DFT results

F(O) in monoclinic HfZrO4 (No. 7) (polar orthorhombic phase, Hf and Zr in alternate (001) planes, charge +1, on the O site with 2 Hf at 2.04 to 2.13 Å and 1 Zr at 2.17 Å, atom: Zr with 6 O at 2.03 to 2.25 Å and 1 F at 2.32 Å, 2.3 Å from the defect) was studied in HSE06 ΔSCF on r2SCAN geometries (remark: such values missed their lab check, which had only other elements), where its core-level Zr 3d binding-energy shift (relative to the perfect crystal) equals 0.30 eV. Within PBEsol ΔSCF on r2SCAN geometries, N on O's site in monoclinic ZrO2 (P21/c) (charge -1, on the O site with 4 Zr at 2.15 to 2.27 Å, atom: Zr with 6 O at 2.07 to 2.28 Å and 1 N at 2.13 Å, 2.1 Å from the defect) (remark: such values missed their lab check, which had only other elements) is found to have a core-level Zr 3d binding-energy shift (relative to the perfect crystal) of -0.60 eV.